Within DFT (r2SCAN), Ra₂CaReO₆ (No. 225) is found to have a formation energy per atom of -2.72 eV/atom.